anatase TiO2 supercell of 12 formula units containing 3 substitutional Ga (Ti site) and 1 interstitial Ga, most favorable arrangement found, P1 symmetry, no external stress, a ≤ b in the ideal anatase frame by PBEsol on r2SCAN+rVV10 geometries (remark: not checked against measurements) → mean Born effective charge of O along a -2.81 e, mean Born effective charge of O along b -2.78 e, mean Born effective charge of O along c -2.56 e
Si adatom on Rh(211) by rev-vdW-DF2 → net Bader charge on the adsorbate 0.66 e, work function change on adsorption (one adsorbate per 1.07 nm²) 0.02 eV, highest harmonic wavenumber of the adsorbate 296 cm-1
the gas-phase ion-pair formation e⁻ + ZnCl2(OMe2) → ZnCl(OMe2)⁺ + Cl⁻ + e⁻ by r2SCAN-D4//ωB97X-D3(BJ) (remark: not checked against measurements) → thermochemical threshold energy at 0 K 7.43 eV
β-gallium oxide, migration of the arsenic interstitial, path: the lowest for long-range travel along one line, charge +3 by r²SCAN (remark: not checked against measurements) → migration barrier 0.81 eV
wurtzite AlN with 25% Sc on the cation sublattice, (0001) growth plane, -1% biaxial strain, disorder represented by a single quasi-random Al36Sc12N48 supercell by r²SCAN (remark: not checked against measurements) → static permittivity perpendicular to c (at fixed strain) 8.95, static permittivity along c (at fixed strain) 11.44
4H-silicon carbide, migration of the fluorine interstitial, path: the lowest for long-range travel within one plane, charge -1 by r²SCAN (remark: a rival form or path lies close; not checked against measurements) → lowest principal value of the saddle's elastic dipole less the ground state's orientation average (positive if it expands the crystal) -3.0 eV, middle principal value of the saddle's elastic dipole less the ground state's orientation average (positive if it expands the crystal) -1.7 eV, highest principal value of the saddle's elastic dipole less the ground state's orientation average (positive if it expands the crystal) 25.4 eV
isolated Pd⁰–Ag⁰ atom pair, CM-frame energies, classical scattering off the repulsive wall of the lowest electronic state found by scalar-relativistic CCSD(T) (remark: not checked against measurements; less sure, as one determinant describes the pair poorly) → momentum-transfer cross section (at 100 eV) 5.12 Å²
polar orthorhombic HfO2 (space group 29) with cation-site Sc at 6.25% and compensating O vacancies on 1.56% of the O sublattice, (001) growth plane, +2% biaxial strain, disorder represented by a single quasi-random Hf30Sc2O63 supercell by r2SCAN+rVV10 → volume per cation site 34.09 Å³, mean polar displacement of the anions from their fluorite sites 0.254 Å, mean in-plane stress (positive if tensile) 8.6 GPa
amorphous phase of InGaZnO4 (3 K/ps quench), O atom (bonded to 2 Ga and 1 Zn; 2.99 Å from the defect) at an O vacancy holding two H (charge 0; as two H on metals; the missing O was bonded to 1 In, 1 Ga and 1 Zn; nearest metals Zn at 2.1 Å, In at 2.1 Å, Zn at 2.7 Å, Ga at 3.0 Å and Ga at 3.1 Å) by HSE06 on r2SCAN geometries (remark: such values missed their lab check; a learned potential made the glass) → quadrupole coupling C_Q of ¹⁷O -5.18 MHz
NbNiB2 (Pnma), structure optimized with r2SCAN, axes chosen so that c > a > b by PBEsol + Boltzmann transport with a constant relaxation time (remark: the same calculation in r2SCAN missed its lab check on Hall coefficients for a constant mean free path; so anisotropic that a polycrystal's value can lie far from the mean) → ordinary weak-field Hall coefficient at 295 K (negative if electron-like) (field along a) -12.4 ×10⁻¹⁰ m³/C, ordinary weak-field Hall coefficient at 295 K (negative if electron-like) (field along b) 3.28 ×10⁻¹⁰ m³/C, ordinary weak-field Hall coefficient at 295 K (negative if electron-like) (field along c) 0.678 ×10⁻¹⁰ m³/C, ordinary weak-field Hall coefficient at 295 K (negative if electron-like) (averaged over directions) -2.81 ×10⁻¹⁰ m³/C
bare RuAl(110), C atom (in C4F3; bonded to F and 2 C, and to Ru of the surface) of reacted hexafluorobutadiene (split into 3 × F (on Al and Ru) and C4F3 (on Al and Ru)), coverage 1.00 per nm² by r2SCAN on r2SCAN+rVV10 geometries (remark: other products may be lower) → Bader charge of C (ground state) 0.52 e, Bader charge of C (with the core hole, counting its charge) -0.58 e, adsorbate's gain of Bader electrons with the core hole (which overstates the charge transfer) 0.93
amorphous In2O3, In atom (bonded to 5 O; 3.95 Å from the defect) at an O vacancy holding one H (charge +1; as H on metal; the missing O was bonded to 3 In; nearest metals In at 2.1 Å, In at 2.3 Å, In at 3.1 Å, In at 3.7 Å and In at 3.9 Å) by HSE06 on r2SCAN geometries (remark: such values missed their lab check, which had only other elements; a learned potential made the glass; includes a lasting rearrangement of the glass) → quadrupole coupling C_Q of ¹¹⁵In 153 MHz